DFT results

Compound; System; Theory; Remark; Stable charge across the gap of amorphous InGaZnO4 [e]
Sn_Ga with added H near the a-SiO2/a-InGaZnO4 interface; 0.2 Å into the a-InGaZnO4 from interface 1; HSE06; "one site in one model; shallow levels aren't counted"; 2